DFT results

| formula | symmetry | method | directionally averaged hole effective mass (harmonic mean) [m_e] |
|---|---|---|---|
| Al2SSe2 | I41md | GLLB-SC | 0.569 |